formula, space group, system, functional, remark, formation energy [eV per atom]
Al3P2As, P3m1, -, MACE-MPA-0+D3(BJ) (machine-learned potential), -, -0.53
TiTa₂CN₂, "Cm, #8", -, SevenNet-l3i5 (machine-learned potential), -, -0.90
NbLaMg₂O₆, "Fm3̄m, #225", -, DFT (PBEsol), -, -2.12
CoLi₂Se₂, "P4̄m2, #115", -, WC, not the ground state; doubtful: it includes the strain energy of another functional's geometry, -0.66
Cs₂Se₃, "Cmc2₁, #36", -, DFT (PBEsol), -, -0.84
CuNiZr, "P6̄2m, #189", -, DFT (PBEsol), doubtful: it includes the strain energy of another functional's geometry, -0.32
ZrSe₂, -, two-dimensional crystal, r2SCAN+rVV10, doubtful: it includes the strain energy of another functional's geometry, -1.49
Ga₂PN, "P4̄m2, #115", -, MACE-MPA-0 (machine-learned potential), -, -0.23
ReSSe, "P6₃mc, #186", -, optB88-vdW, -, -0.26
Al₅Rh₄Ir, "P4/m, #83", -, DFT (PBE), doubtful: it includes the strain energy of another functional's geometry, -1.04
MoW₃O₁₂, "Pmm2, #25", -, WC, -, -2.24
Sn₃Si₅, "Cmm2, #35", -, DFT (r2SCAN), -, 0.16